Simulation summary

When tetragonal Y₅Ti₃N₈ in No. 139 (C2/m order with 58% unlike pairs) is calculated with r²SCAN+SOC (remark: doubtful: it includes the strain energy of another functional's geometry), the heat of formation is -1.75 eV/atom.
We ran EAM (force field) on tetragonal Co₅Pd₄ in No. 139 and found that its bulk elastic modulus is 189 GPa.
We ran PET-OMat-S (machine-learned potential) on Z-phase TaCrN and found that its heat of formation is -0.78 eV/atom.
We ran GGA-PBEsol on VFeCoSi in P4222 and found that its D(E) averaged from about 0.4 eV below to about 0.4 eV above EF is 0.949 states/eV per atom, its spin polarisation in the vicinity of the Fermi level is 32.70 % and its maximum local spin moment is 0.799 Bohr magnetons.
We ran DFT-LDA on cubic PbSrBiSbO₆ in No. 216 and found that its mh* (harmonic average over directions) is 0.666 m_0.
When tetragonal Mg₄RuAg₃ in No. 123 is calculated with PET-OMat-S (machine-learned potential), the arithmetic mean of the Voigt and Reuss shear moduli is 29.69 GPa, the polycrystalline Young's modulus (Hill) is 77.93 GPa, the elastic constant C11 is 90.27 GPa, the elastic constant C12 is 65.22 GPa, the elastic constant C13 is 56.73 GPa and the elastic constant C33 is 86.24 GPa.
When MnCuCoAl in F-43m is calculated with OFR2, the calculated electronic band gap is 0.00 eV.
When InAlS3 in P63/mmc (+1% biaxial strain in the (10-10) plane) is calculated with GGA-PBEsol, the calculated electronic band gap is 1.06 eV.
We ran PET-OMat-S (machine-learned potential) on TiNbNi2Cu2 in P-3m1 and found that its arithmetic mean of the Voigt and Reuss shear moduli is 58.15 GPa, its polycrystalline Young's modulus (Hill) is 155.9 GPa, its elastic constant C11 is 274.6 GPa, its elastic constant C12 is 145.0 GPa, its elastic constant C13 is 82.86 GPa and its elastic constant C33 is 300.6 GPa.
We ran r2SCAN meta-GGA on tetragonal TiIrRhAl in No. 119 and found that its mean atomic volume is 14.1 Å3/atom.
When hexagonal Hf₆GaAl in No. 187 is calculated with GGA-PBEsol, the D(E) averaged from about 0.2 eV below to about 0.2 eV above EF is 0.755 states/eV per atom.
We ran PET-OMat-S (machine-learned potential) on tetragonal LuCo₂Ga₂ in No. 139 and found that its mean atomic volume is 15.8 Å3/atom.
We ran GGA-PBEsol on monoclinic Mn₅B₂ in No. 15 and found that its bulk elastic modulus is 272 GPa.
We ran GFN1-xTB (tight binding) on GeSi4C in Imm2 (+2.4% uniaxial strain along [010], other dimensions held) and found that its ΔE vs. the undeformed cell is 6.324 meV/atom and its uniaxial stress (tension positive) is 4.455 GPa.
We ran r2SCAN meta-GGA on cubic Ba₂WInO₆ in No. 225 (on the lattice of Ba2WAlO6) and found that its Poisson's ratio from the Hill-averaged bulk and shear moduli is 0.334, its polycrystalline longitudinal elastic wave velocity vl is 6.918 km/s, its vt (polycrystal) is 3.456 km/s and its elastic-constant Debye temperature TD is 497.7 K.
When cubic HfPtNi₄ in No. 216 (+1.12% shear strain between [001] and [110]) is calculated with GGA-PBEsol, the D(E) averaged from about 0.2 eV below to about 0.2 eV above EF is 1.006 states/eV per atom, the ΔE vs. the undeformed cell is 0.565 meV/atom and the τ_shear is 1.272 GPa.
We ran HSE06 hybrid DFT on tetragonal PtAlIn in No. 129 (+0.75% uniaxial strain along [100]) and found that its calculated electronic band gap is 0.00 eV.
We ran r²SCAN+rVV10 on hexagonal Mn₅Ge in No. 189 and found that its D(E) averaged from about 0.2 eV below to about 0.2 eV above EF is 0.740 states/eV per atom.
We ran r2SCAN meta-GGA on orthorhombic BAlPSb in No. 42 and found that its mass density is 4.098 g/cm^3, its mean nearest-neighbour distance is 2.203 Å, its a is 7.548 Å, its b is 7.584 Å and its c lattice constant is 21.58 Å.
When cubic MoCr₄Al in No. 216 (+1.5% uniaxial strain along [110]) is calculated with DFT-LDA, the D(E) averaged from about 0.2 eV below to about 0.2 eV above EF is 0.658 states/eV per atom.
When orthorhombic BeHg₃TeS₃ in No. 38 is calculated with SCAN, the heat of formation is -0.32 eV/atom.
We ran HSE12 on rhombohedral arsenic telluride and found that its calculated electronic band gap is 0.51 eV. When As2Te3 (C2/m) is measured, the band gap is 1.0 eV (298 K).
When cubic CsVCl₆ in No. 216 is calculated with optPBE-vdW, the mean atomic volume is 32.0 Å3/atom.
We ran HSE06+BSE on CaSiF6 in R-3 (+1% uniaxial strain along [0001]) and found that its median optical transition energy E_med is 13.44 eV.